Simulation summary

Crystal	Space group	Theory	Result
C12H8ClFN4O7	P-1	r2SCAN+rVV10	H–N nearest-neighbor distance 1.02 angstrom; C–H nearest-neighbor distance 1.08 angstrom; O–N nearest-neighbor distance 1.23 angstrom; C–O nearest-neighbor distance 1.26 angstrom; C–F nearest-neighbor distance 1.34 angstrom; shortest C–C distance 1.38 angstrom
hexagonal SrZn3Sb3	P63/m	r2SCAN+rVV10	Zn–Sb nearest-neighbor distance 2.62 angstrom; Sr–Sb nearest-neighbor distance 3.46 angstrom